Simulation summary

According to DFT-PBEsol, MgHgS2 [Pmc21] has an electron band mass of 0.16 m0.
According to DFT-PBEsol, Bi1 O4 Y1 [#141] has an electron band mass of 0.22 m0.
At the GLLB-SC level, Ba5 N2 S1 Se1 [#8] (at the lattice parameters of Sr₅N₂SeS) shows an electron band mass of 0.55 m0.
At the rMS-RPBEl level, As2 Ba3 P1 [#189] shows an electron band mass of 0.28 m0.